First-principles data

According to r²SCAN on PBEsol geometries, randomly distributed C interstitials in nickel monosilicide (Pnma, orthorhombic) (6.2 defects per 100 lattice sites, starting position selected by DFT screening) (remark: the interstitials may not be on their most stable site; a cell changed shape, which a film might not allow; not fully relaxed) has a ΔE per interstitial when the relaxation is started instead from the site chosen by a machine-learned potential of 0.04 eV.